Simulation summary

ScCBr (C2/m, no. 12) by r2SCAN+rVV10 -> photon-energy span of the optically clear window above the lowest-lying plasmon mode 0.00 eV, spectral bandwidth of optical hyperbolicity 1.77 eV, C* value in CIELAB colour space 13, perceptual lightness L* 62, a* value -4, b* (yellowness/blueness) 12
O3-NaTiS2 (R-3m) by DFT-r2SCAN -> photon-energy span of the optically clear window above the lowest-lying plasmon mode 0.82 eV, spectral bandwidth of optical hyperbolicity 0.45 eV, C* value in CIELAB colour space 9, perceptual lightness L* 52, a* value -3, b* (yellowness/blueness) -8
BaSbTe3F (P4/nmm, no. 129) by r2SCAN+rVV10 -> photon-energy span of the optically clear window above the lowest-lying plasmon mode 0.00 eV, spectral bandwidth of optical hyperbolicity 1.98 eV, C* value in CIELAB colour space 2, perceptual lightness L* 86, a* value 0.00, b* (yellowness/blueness) 2
SrTe3 (Cmcm) by r2SCAN+rVV10 -> photon-energy span of the optically clear window above the lowest-lying plasmon mode 0.28 eV, spectral bandwidth of optical hyperbolicity 1.25 eV, C* value in CIELAB colour space 2, perceptual lightness L* 85, a* value 1, b* (yellowness/blueness) 1
Ta3O7 (tantalum oxide) (I-4m2, no. 119) by r2SCAN+rVV10 -> photon-energy span of the optically clear window above the lowest-lying plasmon mode 2.54 eV, spectral bandwidth of optical hyperbolicity 0.31 eV, C* value in CIELAB colour space 29, perceptual lightness L* 34, a* value 29, b* (yellowness/blueness) 2
KSrPt2P2 (P-3m1) by r2SCAN+rVV10 -> photon-energy span of the optically clear window above the lowest-lying plasmon mode 0.00 eV, spectral bandwidth of optical hyperbolicity 1.06 eV, C* value in CIELAB colour space 12, perceptual lightness L* 83, a* value -6, b* (yellowness/blueness) 10
BaCu2As2 (I4/mmm) by r2SCAN+rVV10 -> photon-energy span of the optically clear window above the lowest-lying plasmon mode 0.00 eV, spectral bandwidth of optical hyperbolicity 0.33 eV, C* value in CIELAB colour space 6, perceptual lightness L* 65, a* value 1, b* (yellowness/blueness) 6
Zr4ON4 (I4/m) by DFT-r2SCAN -> photon-energy span of the optically clear window above the lowest-lying plasmon mode 0.07 eV, spectral bandwidth of optical hyperbolicity 0.00 eV, C* value in CIELAB colour space 39, perceptual lightness L* 67, a* value 16, b* (yellowness/blueness) 36
AgTa3S6 (silver tantalum sulfide) (P-62m, no. 189) by DFT-r2SCAN -> photon-energy span of the optically clear window above the lowest-lying plasmon mode 0.41 eV, spectral bandwidth of optical hyperbolicity 0.28 eV, C* value in CIELAB colour space 3, perceptual lightness L* 57, a* value 0.00, b* (yellowness/blueness) -3
LiMgPdSi (lithium magnesium palladium silicide) (F-43m, no. 216) by DFT-r2SCAN -> photon-energy span of the optically clear window above the lowest-lying plasmon mode 0.41 eV, spectral bandwidth of optical hyperbolicity 0.00 eV, C* value in CIELAB colour space 60, perceptual lightness L* 49, a* value 57, b* (yellowness/blueness) -18
CuTe (F-43m) by r2SCAN+rVV10 -> photon-energy span of the optically clear window above the lowest-lying plasmon mode 0.11 eV, spectral bandwidth of optical hyperbolicity 0.00 eV, C* value in CIELAB colour space 76, perceptual lightness L* 88, a* value -9, b* (yellowness/blueness) 76
Rb2Bi2O5 (P4/mmm) by DFT-r2SCAN -> photon-energy span of the optically clear window above the lowest-lying plasmon mode 0.00 eV, spectral bandwidth of optical hyperbolicity 1.53 eV, C* value in CIELAB colour space 30, perceptual lightness L* 50, a* value 28, b* (yellowness/blueness) 11
SbBr2 (I4/mcm, no. 140) by r2SCAN+rVV10 -> photon-energy span of the optically clear window above the lowest-lying plasmon mode 0.00 eV, spectral bandwidth of optical hyperbolicity 1.83 eV, C* value in CIELAB colour space 9, perceptual lightness L* 69, a* value 8, b* (yellowness/blueness) 5
NbSbHS2 (P-6m2, no. 187) by DFT-r2SCAN -> photon-energy span of the optically clear window above the lowest-lying plasmon mode 0.00 eV, spectral bandwidth of optical hyperbolicity 0.39 eV, C* value in CIELAB colour space 14, perceptual lightness L* 73, a* value -4, b* (yellowness/blueness) 13
CaYSe2 (calcium yttrium selenide) (P4/mmm, no. 123) by DFT-r2SCAN -> photon-energy span of the optically clear window above the lowest-lying plasmon mode 1.55 eV, spectral bandwidth of optical hyperbolicity 0.00 eV, C* value in CIELAB colour space 39, perceptual lightness L* 33, a* value 39, b* (yellowness/blueness) -1
Li-Pd-Bi compound Li2PdBi (F-43m, no. 216) by DFT-r2SCAN -> photon-energy span of the optically clear window above the lowest-lying plasmon mode 0.00 eV, spectral bandwidth of optical hyperbolicity 0.00 eV, C* value in CIELAB colour space 36, perceptual lightness L* 47, a* value 25, b* (yellowness/blueness) -26
BaTaS3 (P63/mmc) by DFT-r2SCAN -> photon-energy span of the optically clear window above the lowest-lying plasmon mode 0.81 eV, spectral bandwidth of optical hyperbolicity 0.43 eV, C* value in CIELAB colour space 6, perceptual lightness L* 61, a* value -5, b* (yellowness/blueness) -2
Ti2O3F (Amm2) by r2SCAN+rVV10 -> photon-energy span of the optically clear window above the lowest-lying plasmon mode 2.19 eV, spectral bandwidth of optical hyperbolicity 0.73 eV, C* value in CIELAB colour space 12, perceptual lightness L* 40, a* value -4, b* (yellowness/blueness) -11
Li2CaRh (Fm-3m) by DFT-r2SCAN -> photon-energy span of the optically clear window above the lowest-lying plasmon mode 0.00 eV, spectral bandwidth of optical hyperbolicity 0.00 eV, C* value in CIELAB colour space 11, perceptual lightness L* 84, a* value -4, b* (yellowness/blueness) -10
LiMg4Au5Ge5 (Imm2) by DFT-r2SCAN -> photon-energy span of the optically clear window above the lowest-lying plasmon mode 0.00 eV, spectral bandwidth of optical hyperbolicity 0.00 eV, C* value in CIELAB colour space 48, perceptual lightness L* 81, a* value 4, b* (yellowness/blueness) 48
CaTaN2 (calcium tantalum nitride) (P63/mmc, no. 194) by r2SCAN+rVV10 -> photon-energy span of the optically clear window above the lowest-lying plasmon mode 0.81 eV, spectral bandwidth of optical hyperbolicity 0.09 eV, C* value in CIELAB colour space 4, perceptual lightness L* 58, a* value 0.00, b* (yellowness/blueness) -4
Ba2MgReO6 (barium magnesium rhenium oxide) (Fm-3m, no. 225) by DFT-r2SCAN -> photon-energy span of the optically clear window above the lowest-lying plasmon mode 2.06 eV, spectral bandwidth of optical hyperbolicity 0.00 eV, C* value in CIELAB colour space 9, perceptual lightness L* 45, a* value 0.00, b* (yellowness/blueness) -9
SrYS2 (strontium yttrium sulfide) (Fd-3m, no. 227) by DFT-r2SCAN -> photon-energy span of the optically clear window above the lowest-lying plasmon mode 1.86 eV, spectral bandwidth of optical hyperbolicity 0.00 eV, C* value in CIELAB colour space 55, perceptual lightness L* 44, a* value 46, b* (yellowness/blueness) 30
In2TeBr (R-3m, no. 166) by DFT-r2SCAN -> photon-energy span of the optically clear window above the lowest-lying plasmon mode 0.43 eV, spectral bandwidth of optical hyperbolicity 0.00 eV, C* value in CIELAB colour space 10, perceptual lightness L* 65, a* value -6, b* (yellowness/blueness) -8